[r²SCAN+D4] orthorhombic Te2I [Pbam]: net moment = 0.00 μB per atom
[r²SCAN, of the electrons alone, at long wavelengths] Rb2MoO3(SeO3) [Pnma]: refractive index = 1.744, birefringence = 0.103
[PBEsol] cubic YZrAu2 [Fm-3m]: energy of formation = -0.62 eV per atom
[r2SCAN] trigonal Na3H3Se2S [P3m1]: density = 2.61 g/cm³, energy above competing phases = 4 meV/atom, cohesive energy = 2.77 eV/atom